Computed values

Compound	Space group	Functional	Compression modulus [GPa]
tetragonal Pt<sub>5</sub>CuSi	P4/mmm, No. 123	r²SCAN	231
cubic Y<sub>4</sub>Sb<sub>3</sub>	I-43d, No. 220	r²SCAN+rVV10	70
Sc2CoNiGa4	Amm2	r²SCAN	120
monoclinic AgCrP<sub>2</sub>Se<sub>6</sub>	C2, No. 5	r²SCAN+rVV10	32